DFT results

α-cristobalite SiO$_2$(101) with 4.9 Q3 silanols (single Si-OH) per nm², reaction O-Ni(dmap)* + H2O → O-Ni(OH)* + Hdmap (co-reactant's ligand exchange; following O-H* + Ni(dmap)2 → O-Ni(dmap)* + Hdmap; the grafted Ni is bonded to one O of the surface; dmap = 1-dimethylamino-2-propoxo), A = 1.63 nm² per surface cell by ωB97M-V//r2SCAN+rVV10 (remark: r2SCAN+rVV10 missed its lab check on barriers; a higher saddle may lie on the way; the reference surface isn't in its lowest form; the reference surface relaxed to a lower form) -> activation barrier (from the adsorbed state) 0.50 eV, transition-state energy (relative to the separated reactants) -0.25 eV, reverse barrier (from the adsorbed products) 0.11 eV, overall barrier (largest rise from any state to a later one, desorption included) 2.00 eV
silicon (111) with a full monolayer of OH, one on each top-layer atom, etch step (*Si)3Si(OH) + HF(g) + H2O(g) → (*Si)3SiF + H2O(g) + H2O(g) (HF replacing OH, with H2O as the proton's relay), simulation cell of 1.15 nm² by HSE06-D3(BJ)//r2SCAN+rVV10 (remark: r2SCAN+rVV10 missed its lab check on barriers; a higher saddle may lie on the way) -> activation barrier (from the adsorbed state) 1.03 eV, transition-state energy (relative to the separated reactants) -0.60 eV, reverse barrier (from the adsorbed products) 0.78 eV, overall barrier (largest rise from any state to a later one, desorption included) 1.37 eV
β-Si$_3$N$_4$(0001) slab with 6.0 NH$_2$ and 6.0 NH surface sites per nm², reaction N-H* + SiHMe3 → N-SiMe3* + H2 (first ligand exchange), in-plane supercell area of 1.50 nm² by r2SCAN+rVV10 (remark: this method missed its lab check on barriers) -> activation barrier (from the adsorbed state) 1.82 eV, transition-state energy (relative to the separated reactants) 1.45 eV, reverse barrier (from the adsorbed products) 2.23 eV, overall barrier (largest rise from any state to a later one, desorption included) 1.82 eV
otherwise clean germanium (001)-(2×1) surface, reaction SiHCl2* → SiHCl* + Cl* (decomposition of an adsorbed fragment; the group's Cl moves to a surface Ge atom that is three or more bonds from its site, and its Si atom bonds to a surface Ge atom that is two bonds from its site) at the two atoms of one dimer (Ge-SiHCl2 and Ge-H), A = 2.56 nm² per surface cell by rev-vdW-DF2//r2SCAN+rVV10 (remark: r2SCAN+rVV10 missed its lab check on barriers; a state with two lone dangling bonds may have a lower, spin-polarized form; the reference surface relaxed to a lower form) -> activation barrier 1.06 eV, reverse barrier 0.30 eV